compound & system & functional & remark & bulk-referenced EA on the higher-vacuum-level side of the slab [eV] & electron affinity χ of the lower-E$_{vac}$ face, referenced to the bulk conduction band minimum [eV] \\
\hline
unsupported 7-cation-layer (010) slab cleaved from ferroelectric o-HfO$_{2}$ (Pca21) & polar axis c, bare & HSE06 on r2SCAN+rVV10 geometries & not checked against measurements; the k-mesh can miss a band edge & 2.38 & 2.15 \\